[PBE+D3(BJ)] Bi2Te3, free-standing 2D crystal, parallel bilayer, Te-on-Te stacking: binding energy per unit area between the two layers = 0.229 J/m²